{"compound": "LuSF(11-20) slab", "space_group": "#166", "system": "5.8 Å thick film", "method": "DFT (PBEsol)", "surface energy γ [J/m2]": 0.95}
{"compound": "ZnBa3N2O(110) slab", "space_group": "#123", "system": "14.4 Å thick film", "method": "WC", "remark": "doubtful: it includes the strain energy of another functional's geometry", "surface energy γ [J/m2]": 0.39}
{"compound": "Sc4FeBi", "space_group": "C2/c", "system": "(001) surface, 10.3 Å film", "method": "DFT (PBEsol)", "surface energy γ [J/m2]": 1.41}
{"compound": "Zn6Ag5Au(100) slab", "space_group": "#12", "system": "13.5 Å thick film", "method": "SG4", "remark": "doubtful: it includes the strain energy of another functional's geometry", "surface energy γ [J/m2]": 1.08}
{"compound": "FeLaCN(100) slab", "space_group": "#129", "system": "9.0 Å thick film", "method": "r2SCAN+rVV10", "surface energy γ [J/m2]": 2.09}
{"compound": "Al4Cu5(110) slab", "space_group": "#139", "system": "11.1 Å thick film", "method": "hybrid DFT (HSE06)", "remark": "doubtful: it includes the strain energy of another functional's geometry", "surface energy γ [J/m2]": 1.44}
{"compound": "CdMgSTe(11-20) slab", "space_group": "#160", "system": "4.3 Å thick film", "method": "DFT (PBEsol)", "surface energy γ [J/m2]": 0.28}
{"compound": "GaY3Si3(100) slab", "space_group": "#44", "system": "9.7 Å thick film", "method": "PET-MAD-S 1.6 (machine-learned potential)", "surface energy γ [J/m2]": 1.17}
{"compound": "AlCu3Ni(11-20) slab", "space_group": "#160", "system": "9.1 Å thick film", "method": "DFT (r2SCAN)", "remark": "doubtful: it includes the strain energy of another functional's geometry", "surface energy γ [J/m2]": 1.54}
{"compound": "Ti3Al", "space_group": "I4/mmm", "system": "(100) surface, 7.9 Å film", "method": "PET-MAD-S 1.6 (machine-learned potential)", "surface energy γ [J/m2]": 2.03}
{"compound": "RuTiSi(010) slab", "space_group": "#62", "system": "5.9 Å thick film", "method": "r2SCAN+D3(BJ)+SOC", "remark": "doubtful: it includes the strain energy of another functional's geometry", "surface energy γ [J/m2]": 2.97}
{"compound": "Hg2Cd3Te5(100) slab", "space_group": "#44", "system": "4.6 Å thick film", "method": "DFT (PBEsol)", "surface energy γ [J/m2]": 0.20}
{"compound": "Ru5CrSi4(101) slab", "space_group": "#123", "system": "8.5 Å thick film", "method": "MS0", "remark": "not the ground state; doubtful: it includes the strain energy of another functional's geometry", "surface energy γ [J/m2]": 3.11}
{"compound": "TcKO3(001) slab", "space_group": "#11", "system": "13.0 Å thick film", "method": "DFT (PBEsol)", "surface energy γ [J/m2]": 0.13}
{"compound": "Co4Cu", "space_group": "R-3m", "system": "(0001) surface, 10.1 Å film", "method": "MACE-MPA-0 (machine-learned potential)", "surface energy γ [J/m2]": 2.13}
{"compound": "Cr4W(110) slab", "space_group": "#87", "system": "13.7 Å thick film", "method": "DFT (PBEsol)", "surface energy γ [J/m2]": 3.73}
{"compound": "AlRh8(110) slab", "space_group": "#139", "system": "17.0 Å thick film", "method": "PET-OMAD-S (machine-learned potential)", "surface energy γ [J/m2]": 2.47}
{"compound": "NiS2(100) slab", "space_group": "#58", "system": "9.0 Å thick film", "method": "DFT (r2SCAN)", "surface energy γ [J/m2]": 0.64}
{"compound": "Sr2Ir2CuSi3", "space_group": "Amm2", "system": "(010) surface, 4.2 Å film", "method": "hybrid DFT (HSE06)", "remark": "doubtful: it includes the strain energy of another functional's geometry", "surface energy γ [J/m2]": 1.31}
{"compound": "InAg4Au(100) slab", "space_group": "#65", "system": "6.1 Å thick film", "method": "PET-OMat-S (machine-learned potential)", "surface energy γ [J/m2]": 0.79}
{"compound": "Zn2HgTe3(100) slab", "space_group": "#119", "system": "8.8 Å thick film", "method": "PET-MAD-S 1.6 (machine-learned potential)", "surface energy γ [J/m2]": 0.29}
{"compound": "VO(100) slab", "space_group": "#129", "system": "9.8 Å thick film", "method": "DFT (r2SCAN)", "surface energy γ [J/m2]": 0.58}
{"compound": "MnAu4Ag", "space_group": "P4/mmm", "system": "(101) surface, 6.3 Å film", "method": "BEEF-vdW", "remark": "not the ground state; doubtful: it includes the strain energy of another functional's geometry", "surface energy γ [J/m2]": 1.04}
{"compound": "Nb2HfSi2(100) slab", "space_group": "#127", "system": "10.2 Å thick film", "method": "PET-OMAD-S (machine-learned potential)", "surface energy γ [J/m2]": 2.55}
{"compound": "Ni5Ru(010) slab", "space_group": "#59", "system": "3.7 Å thick film", "method": "PET-OMat-S (machine-learned potential)", "surface energy γ [J/m2]": 2.26}
{"compound": "MgCoAs", "space_group": "Pnma", "system": "(110) surface, 6.7 Å film", "method": "DFT (PBEsol)", "surface energy γ [J/m2]": 1.55}
{"compound": "Ca2Sr5(001) slab", "space_group": "#12", "system": "9.1 Å thick film", "method": "r2SCAN+D4", "surface energy γ [J/m2]": 0.49}
{"compound": "MgHf2S4", "space_group": "C2/m", "system": "(001) surface, 16.4 Å film", "method": "hybrid DFT (HSE06)", "remark": "doubtful: it includes the strain energy of another functional's geometry", "surface energy γ [J/m2]": 1.60}
{"compound": "Al2Se3(110) slab", "space_group": "#44", "system": "10.9 Å thick film", "method": "PET-OMat-S (machine-learned potential)", "surface energy γ [J/m2]": 0.34}
{"compound": "Y2BaO2(100) slab", "space_group": "#139", "system": "7.9 Å thick film", "method": "hybrid DFT (HSE06)", "remark": "doubtful: it includes the strain energy of another functional's geometry", "surface energy γ [J/m2]": 0.72}
{"compound": "MoNb5Ti2(100) slab", "space_group": "#139", "system": "6.8 Å thick film", "method": "rev-vdW-DF2", "remark": "doubtful: it includes the strain energy of another functional's geometry", "surface energy γ [J/m2]": 2.31}
{"compound": "RuCr8(110) slab", "space_group": "#139", "system": "18.1 Å thick film", "method": "DFT-LDA", "remark": "doubtful: it includes the strain energy of another functional's geometry", "surface energy γ [J/m2]": 4.02}